- orthorhombic SnZnCu2O4 [Pmm2, orthorhombic]: TASK near-Fermi-level density of states (DOS, window half-width ≈ 0.4 eV) 0.134 states/eV per atom, spin polarisation in the vicinity of the Fermi level -2.28 %, largest atomic spin magnetic moment 0.592 μB
- monoclinic ordered HfSe1.5Te0.5 [P2/m, monoclinic], neutral lithium interstitial defect (Li_{i}), 24-atom simulation cell: HSE06+D3(BJ) computed electronic gap between occupied and empty levels 0.000 eV
- monoclinic Cu6Zn2Au3 [C2/m, monoclinic]: PBEsol computed band gap Eg 0.00 eV
- trigonal In2AuNi (11-20) surface [P-3m1, trigonal], 8.3 Å thick layer: AM05 near-Fermi-level density of states (DOS, window half-width ≈ 0.2 eV) 0.434 states/eV per atom
- Pd6AgSb [P4/mmm], neutral Ag vacancy, 32-atom cell, from the pure elements: HSE06 (remark: doubtful: it includes the strain energy of another functional's geometry) energy of formation 1.65 eV
- tetragonal Ru4MoTi5 (101) surface [P4/mmm, tetragonal], 12.0 Å thick layer: HSE06 E_vac − EF 3.57 eV
- orthorhombic SnS (010) surface [P2_12_12_1, orthorhombic], 14.8 Å thick layer: PBEsol surface energy per unit area 0.35 J/m^2
- A15 SnTa3, indium incorporated on the tantalum sublattice (InTa), substituted fraction x = 1/24: r2SCAN near-Fermi-level density of states (DOS, window half-width ≈ 0.4 eV) 0.727 states/eV per atom
- hexagonal CuTi6Te2 (10-10) surface [P-62m, hexagonal], 18.3 Å thick layer: LDA (remark: doubtful: it includes the strain energy of another functional's geometry) surface energy per unit area 1.55 J/m^2
- tetragonal AuPd4Nb5 (110) surface [P4/mmm, tetragonal], 5.9 Å thick layer: LDA E_vac − EF 4.25 eV
- rhombohedral Ga4Cu2NiSr [R-3m, rhombohedral]: AM05 (remark: doubtful: it includes the strain energy of another functional's geometry) formation energy from the elements -0.29 eV atom⁻¹
- Hf3Ti2S5Se5 [Cm]: rVV10 formation energy from the elements -1.38 eV atom⁻¹
- orthorhombic ordered Zr0.75Ti0.25O2 (010) surface [Cmmm, orthorhombic], 10.2 Å thick layer: r2SCAN computed band gap Eg 2.03 eV
- hexagonal Sn2Ga3NiY3 [P-62m, hexagonal]: r2SCAN formation energy from the elements -0.68 eV atom⁻¹
- rhombohedral Ga5NP3As (11-20) surface [R3m, rhombohedral], 7.5 Å thick layer: PET-OMAD-S+D3(BJ) (machine-learned potential) surface energy per unit area 0.90 J/m^2
- monoclinic Cu5Rh (010) surface [C2/m, monoclinic], 7.3 Å thick layer: PBEsol near-Fermi-level density of states (DOS, window half-width ≈ 0.2 eV) 0.573 states/eV per atom
- trigonal ZnHgSeTe (11-20) surface [P3m1, trigonal], 4.3 Å thick layer: r2SCAN mean distance to the closest neighbouring atom 2.525 Å, extent of the slab's atomic coordinates along the surface normal 3.065 Å, smallest interatomic separation 2.374 Å
- Zr3PdNi3As4 [Pm], neutral As vacancy (next to 2 Ni, 2 Pd and 3 Zr), 33-atom cell, from the pure elements: TM (remark: doubtful: it includes the strain energy of another functional's geometry) energy of formation 3.53 eV
- Sn2STe [Pmc21], (010) surface, 9.2 Å film: PBEsol electron affinity χ 4.30 eV
- monoclinic Rb2HOCl (100) surface [P2_1/m, monoclinic], 12.5 Å thick layer: HSE06 ionization potential (IP) 5.23 eV
- MnAu2Zn, (110) film, about 9 Å thick, with Ag for the outermost Au: AM05 magnetic moment per atom 1.03 μB/atom
- tetragonal PdRu4Si5 (110) surface [P4/mmm, tetragonal], 8.3 Å thick layer: r2SCAN+SOC near-Fermi-level density of states (DOS, window half-width ≈ 0.2 eV) 0.401 states/eV per atom
- CsYCdBr6 [P312]: SOGGA average ε∞ 3.007, directionally averaged long-wavelength refractive index 1.734, optical birefringence (extraordinary minus ordinary) -0.146
- In7GaTe4Se4 [Pm], Bi substituting for Te (site 1 of 4), 1 in 8: rVV10 (remark: doubtful: the moment doesn't fit the electron count, so bands are partly filled on this k-mesh) computed electronic gap between occupied and empty levels 0.000 eV